Crystal & Case & Functional & Remark & Result \\
\hline
hydroxylated α-Al2O3(0001), with 15.3 bridging OH per nm² & band of the antisymmetric Hf-Cl stretch of Cl bonded to Hf (one mode per cell) at the reacting site before the step O-H* + O-HfCl3* → (O)2HfCl2* + HCl (earlier: HfCl4 binds at O-H and loses Cl as HCl), 1.4 nm² cell & PBEsol & not checked against measurements; less sure, as it couples to atoms that were held; rough, from few k-points & in-plane infrared intensity I$_{x}$ + I$_{y}$ per cell 75 km/mol \\
dissociative electron attachment to gas-phase RhBr$_{2}$ yielding RhBr⁻ + Br & - & r²SCAN-D4//ωB97X-D3(BJ) & not checked against measurements & thermodynamic threshold energy at 0 K 1.27 eV \\
free pair of neutral sodium and indium atoms & lowest electronic state found, relative to the separate atoms & scalar-relativistic CCSD(T) & not checked against measurements & two-body interaction energy at 1.8 Å separation 4.509 eV; two-body interaction energy at 2 Å separation 2.280 eV; two-body interaction energy at 2.2 Å separation 0.961 eV; two-body interaction energy at 2.4 Å separation 0.216 eV; two-body interaction energy at 2.6 Å separation -0.313 eV \\
amorphous In-Ga-Zn-O (In:Ga:Zn = 5:1:6) & Zn atom (bonded to 4 O; to 5 O without the defect; 2.31 Å from the defect) at interstitial H (charge -1; as a hydroxyl; nearest metals Zn at 2.3 Å, Zn at 2.4 Å, In at 2.7 Å, In at 2.7 Å and In at 3.1 Å) & LAK on r²SCAN geometries & such values missed their lab check; a learned potential made the glass; metals trap two of the electrons, and in HSE06 such forms are almost never as stable as charge +1; includes a lasting rearrangement of the glass & ⁶⁷Zn NQCC (C_Q) 23.9 MHz \\
O interstitial in low-density amorphous InGaZnO$_{4}$ (5.24 g/cm³) & at a site where it rests at charge 0 as a peroxide ion, with O bonded to Ga at 1.86 Å, In at 2.18 Å, and O bonded to Zn at 2.02 Å, In at 2.18 Å & HISS & a learned potential made the glass; not checked against measurements, and a related check on crystals missed; a single hole may be bound too weakly; one site in one model & correlation energy U -0.73 eV \\
antipolar Pbca Hf$_{0.5}$Zr$_{0.5}$O$_{2}$ co-doped with 6.25% La and 3.12% Si on the cation sublattice and charge-compensated by 1.56% vacancies on the O sublattice & stress-free, one quasi-random Zr15Hf14La2SiO63 cell & r²SCAN+rVV10 & - & ECN of Si 4.0; average length of bonds to Si 1.682 Å; ECN of O 3.2; average length of bonds to O 2.111 Å \\
gas-phase dissociative electron attachment e⁻ + TaMeCl4 → TaMeCl3 + Cl⁻ & - & PBE0-D3(BJ)//ωB97X-D3(BJ) & not checked against measurements & thermodynamic threshold energy at 0 K 0.33 eV \\
polar orthorhombic HfO$_{2}$ with Ti substituting for 9.38% of the cations & stress-free, one quasi-random Hf29Ti3O64 cell & HSE06 & - & one third of the trace of the static dielectric tensor at fixed strain 24.3; static dielectric constant along the long a axis at fixed strain 20.3; ε$_{22}$^S (static) 26.3; static k value along the polar c axis at fixed strain 26.3 \\